Calculated properties

- non-crystalline In–Ga–Zn oxide with [In]:[Ga]:[Zn] = 4:2:3, H atom (neighbours In at 1.84 Å (which has 5 O), Ga at 1.87 Å (4 O); nearest O at 2.43 and 2.47 Å; H at 2.16 Å) at an O vacancy holding two H (charge 0; as two H on metals; the missing O was bonded to 3 In and 1 Zn; nearest metals Zn at 2.1 Å, In at 2.2 Å, In at 2.3 Å, In at 2.5 Å and Zn at 3.1 Å): r2SCAN (remark: such values missed their lab check, which had only other elements; a learned potential made the glass; the sign means little, as η is near 1) quadrupolar coupling C_Q(²H) 0.033 MHz, ηQ 0.90
- gas-phase dissociation RuCpEt → RuCp + C2H5: r2SCAN-D4//ωB97X-D3(BJ) (remark: not checked against measurements) bond strength (BDE, 0 K) 3.08 eV
- breakdown of W(C₂H₅)F₃ already adsorbed on tungsten (110) into WF₃* and C₂H₅*: harmonic transition-state theory on RPBE//rev-vdW-DF2 log10 of the rate constant of the forward reaction in s⁻¹ at 200 °C 6.9, log10 of the rate constant of the forward reaction in s⁻¹ at 300 °C 8.0, log10 of the rate constant of the forward reaction in s⁻¹ at 400 °C 8.8, log10 of the reverse rate constant in s⁻¹ at 300 °C, per site at unit coverages 4.2
- gas-phase dissociative electron attachment e⁻ + GaH(OEt) → GaH + OEt⁻: B2GP-PLYP-D3(BJ)//ωB97X-D3(BJ) (remark: not checked against measurements) thermochemical threshold at 0 K 0.81 eV
- SiCl4 adsorbed on fluorinated MgO(111), with 13.1 bridging F per nm², not dissociated, surface concentration 1.09E14 cm-2: rev-vdW-DF2//r2SCAN+rVV10 (remark: not checked against measurements) adsorbate binding energy Eb (more negative = stronger binding) -0.28 eV
- He–V pair (neutral atoms, isolated), ΔE = E_pair − ΣE_atom, lowest electronic state identified: scalar-relativistic LDA (remark: not checked against measurements) pair interaction energy at an interatomic distance of 0.05 Å 9299.7 eV, pair interaction energy at an interatomic distance of 0.07 Å 5906.4 eV, pair interaction energy at an interatomic distance of 0.1 Å 3506.6 eV, pair interaction energy at an interatomic distance of 0.125 Å 2478.5 eV, pair interaction energy at an interatomic distance of 0.15 Å 1845.2 eV, pair interaction energy at an interatomic distance of 0.2 Å 1122.5 eV
- Cl/Ir(111) with 11.8 Cl atoms nm⁻² adsorbed on the originally clean surface, 0.76 nm² surface cell: r2SCAN+rVV10 (remark: a rebuilt layer, which a real surface needn't reach; this method missed its lab check on level shifts) Φ 6.70 eV, change in work function from the unmodified surface 1.05 eV
- Si3N4 (space group P63/m), cleavage through a sheet of interstitial H in the (10-10) plane, β-Si3N4-type structure, 4.53 H per nm² or 1 per primitive cell of the plane, neutral cell, cut between atomic planes 1.24 Å apart, with Si outermost on both sides: r2SCAN+rVV10 on r2SCAN geometries (remark: not checked against measurements) change in unrelaxed cleavage energy per H atom with respect to the pristine crystal -2.03 eV, rigid-block cohesive strength estimated at the separation of maximum traction in r2SCAN 51.8 GPa, relative change in cohesive strength vs. the pure crystal (estimated at the r2SCAN peak-stress separation) -9.9 %